DFT results

ordered Hf0.5Ti0.5GeSi [C2] / DFT (PBEsol) / bulk modulus K: 137 GPa
Nb4Ir4Ga2BiSb [I-4] / DFT (PBEsol) / bulk modulus K: 186 GPa
ordered HgSe0.25Te0.75 [Pmm2] / PET-MAD-S 1.6+D3(BJ) (machine-learned potential) / bulk modulus K: 42 GPa
SnGeC6 [P3m1] / hybrid DFT (HSE06) / bulk modulus K: 223 GPa
MgAuCu2 [I4/mmm] / MACE-MPA-0 (machine-learned potential) / bulk modulus K: 103 GPa
BaGeF4 [Amm2] / PET-MAD-S 1.6 (machine-learned potential) / bulk modulus K: 46 GPa
MgCrO4 (magnesium chromate) [Cmcm] / DFT (r2SCAN) / bulk modulus K: 73 GPa
vacancy-ordered double perovskite Rb2WCl6 [Fm-3m] / DFT (PBEsol) / bulk modulus K: 15 GPa